At the HISS level, a (001) slab of Nb4SbSe8 (space group #216) (10.6 Å thick film) shows a calculated band gap of 0.00 eV.
According to HISS, a (100) film of BaZnAl3 (about 13 Å thick, with Mg for the outermost Zn) has a calculated band gap of 0.00 eV.
At the hybrid DFT (HSE06) level, La4RhIn (space group #15) shows a calculated band gap of 0.00 eV.
At the BEEF-vdW level, a (100) film of WRh2Cu (about 8 Å thick ({110} on the underlying tetragonal axes), with Ag for the outermost Cu) shows a calculated band gap of 0.00 eV.
According to hybrid DFT (HSE06), a (010) slab of InBiS2 (space group #12) (5.6 Å thick film) has a calculated band gap of 1.13 eV.
At the PBEsol+DMFT level, MnFe4PtNi4 (space group #99) shows a calculated band gap of 0.00 eV.
At the DFT (r2SCAN) level, CaSn2Bi2 (space group #166) shows a calculated band gap of 0.00 eV.
According to HSE12, NbVAu (space group Cmmm) has a calculated band gap of 0.00 eV.
At the HSE12 level, Nb4Mn4Ni4AlGa3 (space group #215) shows a calculated band gap of 0.00 eV.
At the hybrid DFT (HSE06) level, a (100) slab of LaInOSe2 (space group #129) (8.2 Å thick film) shows a calculated band gap of 2.38 eV.
At the vdW-DF-C09 level, SrLa2 (space group #164) shows a calculated band gap of 0.00 eV.
According to hybrid DFT (HSE06), Mg4GaSn (space group #123) has a calculated band gap of 0.00 eV.
According to hybrid DFT (HSE06), the (001) surface of Ta3Al2C (space group P4132) (7.0 Å film) has a calculated band gap of 0.00 eV.
According to DFT (PBEsol), a (101) slab of LaY4Ag (space group #123) (10.4 Å thick film) has a calculated band gap of 0.00 eV.
According to DFT-LDA, Mg4In2N (space group #141) has a calculated band gap of 0.00 eV.
According to hybrid DFT (HSE06), the (010) surface of BeHgZnTe3 (space group Imm2) (8.5 Å film) has a calculated band gap of 1.98 eV.